Calculated properties

Calculations on GeSi3C3Sn (space group Pm) with rSCAN yield a computed band gap of 0.0 eV.
With LDA (VWN), we obtain for a freestanding sheet of IMoP (space group P6$_3$mc) (4-layer stack) a density of states within about 0.2 eV of the Fermi level of 0.356 states/eV per atom.
Calculations on Bi2Sb2S3Te3 (space group Cm) with PBE+D3(BJ) yield a lattice constant a of 7.163 Å, a lattice constant b of 4.136 Å and a lattice constant c of 19.17 Å.
Calculations on the (100) surface of CaCo2P2 (space group I4/mmm) (7.6 Å film) with DFT-PBEsol yield a work function of 4.2 eV.